DFT results

compound  space group  case  functional  remark  result
clean monoclinic ZrO<sub>2</sub>(-111) slab  -  S atom (bonded to H and C, and to Zr of the surface; donating an H bond to O) of intact adsorbed BuSH, coverage 0.75 per nm²  HSE06 ΔSCF on r²SCAN+rVV10 geometries  not checked against measurements; at best metastable, as a reacted form is lower  core-level S 2p3/2 binding-energy shift (relative to S bonded to H and C in gaseous BuSH) -0.68 eV
ZnO (hexagonal, P63mc) with 6.25% V occupancy on the Zn site (2.6×10²¹ cm⁻³)  -  periodic array of neutral dopants, at the undoped r2SCAN lattice, no spin-orbit coupling  r2SCAN  not checked against measurements  fraction of the conduction band edge state on vanadium 2.0 %; CB edge exchange splitting (minority spin minus majority spin) 0.036 eV
the reaction SiH3Cl* → SiH2Cl* + H* on Si-terminated tetragonal WSi2(112) precovered with 4.0 N(CH3)2 per nm²  -  1.24 nm² cell  harmonic transition-state theory on optB88-vdW//rev-vdW-DF2  the same calculation in rev-vdW-DF2 missed its lab check on clean surfaces' barriers  200 °C forward rate constant, log10(k/s⁻¹) 3.8; 300 °C forward rate constant, log10(k/s⁻¹) 5.1; 400 °C forward rate constant, log10(k/s⁻¹) 6.1; log10 of the reverse rate constant in s⁻¹ at 300 °C, per site at unit coverages 1.1; base-10 logarithm of the reaction probability per incident gas molecule at 300 °C, if not blocked by the layer -6.8
amorphous InGaZnO<sub>4</sub> with a surface OH density of 6.9 nm⁻²  -  band of the bend of OH bonded to two Zn (mixed with the bend of OH bonded to Ga; the higher in wavenumber of 2 such; one mode per cell) at the reacting site before the step O-H* + O-SiH2(NEt2)* → (O)2SiH2* + HNEt2 (earlier: SiH2(NEt2)2 binds at O-H and loses NEt2 as HNEt2), 1.2 nm² cell  r²SCAN+rVV10  not checked against measurements; one small patch, and a learned potential made the glass  integrated IR absorption intensity per cell, polarised along the surface normal 4.4 km/mol
amorphous InGaZnO_x (In/Ga/Zn molar ratio 5/1/3)  -  In atom (bonded to 6 O at 2.09 to 2.42 Å), defect-free, quenched sample 5  LAK on r²SCAN geometries  such values missed their lab check, which had only other elements; a learned potential made the glass  nuclear quadrupole interaction constant C_Q(¹¹⁵In) -229 MHz
amorphous InGaZnO_x (In/Ga/Zn molar ratio 3/2/1)  -  H atom (of a hydroxyl; nearest O at 1.008 and 1.63 Å; its O has Ga at 1.99 Å (which has 5 O), In at 2.25 Å (6 O), In at 2.28 Å (6 O)) at interstitial H (charge +1; as a hydroxyl; nearest metals In at 2.6 Å, In at 2.6 Å, Ga at 2.6 Å, Ga at 2.7 Å and In at 3.0 Å)  HSE06 on r²SCAN geometries  such values missed their lab check, which had only other elements; a learned potential made the glass  ²H NMR quadrupolar coupling parameter C_Q 0.179 MHz; electric field gradient asymmetry parameter 0.07
amorphous InGaZnO_x (In/Ga/Zn molar ratio 2/3/1)  -  O atom (bonded to 3 In; 2.91 Å from the defect) at interstitial H (charge +1; as a hydroxyl; nearest metals Ga at 2.5 Å, In at 2.7 Å, In at 2.9 Å, Zn at 3.1 Å and Ga at 3.1 Å)  r2SCAN  not checked against measurements; a learned potential made the glass; without the cell's charged background, about 0.2 eV higher per unit of positive charge; with the core hole its sign may differ  initial-state O 1s core-level shift (CLS) from the mean O binding energy in the defect-free film -0.36 eV; initial-state contribution to the O 1s binding energy shift, referenced to the same atom with no defect present 0.09 eV
La- and Ta-codoped o-ZrO<sub>2</sub> (Pca2₁), La at 6.25% and Ta at 6.25% of the cation sublattice  -  clamped to the polar phase's (001) plane at -2% biaxial strain, in its own lowest orientation, one quasi-random Zr28La2Ta2O64 cell  r²SCAN+rVV10  not checked against measurements  energy relative to the polar orthorhombic Pca2_1 film -22.2 meV per formula unit
beta-Ga<sub>2</sub>O<sub>3</sub>  C2/m  complex of C at the O position and Li at the Ga position, charge +2, at a 6-fold site of Ga, 3-fold site of O and a 4-fold site of O, C1 symmetry, atom: the defect's C, with 2 O, 1 Ga and 1 Li as neighbours  r2SCAN  the structure may be metastable in r2SCAN  highest local vibrational mode (LVM) frequency with only this atom allowed to move 1129 cm-1; single-atom vibrational frequency along the axis of intermediate stiffness with all other atoms frozen 1037 cm-1; ν̃_E (softest axis, all other atoms fixed) 501 cm-1
6-atom Co cluster on α-cristobalite SiO<sub>2</sub>(101) at 4.9 Cl nm⁻²  -  lowest form found, unreacted with the surface  r²SCAN+rVV10  this method missed its lab check; an atom lies within the surface; includes the cost of raising sunken adatoms to the surface; rests on an intact structure that is metastable against reacting with the surface  per-atom dissociation energy of the supported cluster into isolated adatoms 1.79 eV; E_(N−1) + E<sub>1</sub> − E<sub>N</sub> (adsorbed clusters and isolated adatom) 3.03 eV
HCOOH* dissociation to HCO* + OH* on Rh(111) with 1.9 acac/nm² preadsorbed  -  1.57 nm² cell, acac: acetylacetonate  rev-vdW-DF2  not checked against measurements  energy of reaction with all species adsorbed separately -0.07 eV
cubic BAs  -  Cl at the As position, charge +2  HSE06  from a small supercell, whose images affect the defect strongly; rough, as an atom is too loosely held to be harmonic  bond-stretching force constant k between Cl and its nearest B neighbor -1.4 eV/Å²; Cl–B stretching force constant for the 2nd nearest B atom -1.4 eV/Å²; Cl–B bond-stretching force constant k (3rd–4th closest B atoms) -2.1 eV/Å²